{"compound": "IrAl", "space_group": "Pm-3m", "system": "He migration by the interstitial mechanism, under 1 bar of He, as if the solution stayed dilute and no compound formed", "method": "RPBE + harmonic transition-state theory on rescaled r2SCAN geometries and vibrations", "remark": "not checked against measurements; the real crystal is probably full of vacancies, unlike this ideal one", "log10 permeability in atoms/(m·s) at 100 °C": -72.8, "log10 permeability in atoms/(m·s) at 400 °C": -32.8, "log10 permeability in atoms/(m·s) at 800 °C": -14.3}
{"compound": "tantalum(III) nitride (TaN)", "space_group": "P-62m", "system": "vacancy-assisted manganese migration, Ta-site substitutional–vacancy pair, vacancy also on the Ta site", "method": "DFT-r2SCAN", "remark": "not checked against measurements; may not be converged with the cell's size", "solute–vacancy binding energy (positive = attractive) [eV]": -0.42}
{"compound": "FE Hf0.5Zr0.5O2(111) (Pca2_1) between (111)-oriented iridium plates with no voltage across them", "system": "6 cation planes thick, ordered alloy, fcc Ir strained to fit the film, abrupt single-domain model, polarization counted from cubic fluorite, with 1/2 H added for each outermost cation at its top interface", "method": "PBEsol with a finer k-mesh on r2SCAN+rVV10 geometries", "remark": "not checked against measurements", "up-polarity energy with respect to down polarity [J/m²]": 0.02}
{"compound": "amorphous indium-zinc oxide (2:1 In:Zn)", "system": "O atom (bonded to 2 In and 2 Zn; 2.87 Å from the defect) at interstitial H (charge -1; as a hydroxyl; nearest metals Zn at 2.5 Å, Zn at 2.6 Å, In at 2.7 Å, In at 2.8 Å and In at 2.9 Å)", "method": "HSE06 on r2SCAN geometries", "remark": "such values missed their lab check; a learned potential made the glass; metals trap two of the electrons, and in HSE06 such forms are almost never as stable as charge +1; includes a lasting rearrangement of the glass", "¹⁷O QCC (C_Q) [MHz]": 2.20}